{"compound": "In-Zn-O in the amorphous phase (In:Zn at. ratio 2:1)", "system": "In atom (bonded to 6 O; 3.60 Å from the defect) at interstitial H (charge -1; as H on metal; nearest metals In at 1.8 Å, In at 1.9 Å, Zn at 2.9 Å, In at 3.0 Å and In at 3.2 Å)", "method": "r²SCAN", "remark": "not checked against measurements; a learned potential made the glass; usually not the lowest form at this charge; without the cell's charged background, about 0.2 eV higher per unit of positive charge; with the core hole its sign may differ", "In 1s binding energy shift without final-state effects, relative to the In average in the defect-free film [eV]": -0.38, "initial-state ΔBE(In 1s) vs. the same atom without the defect [eV]": -0.17}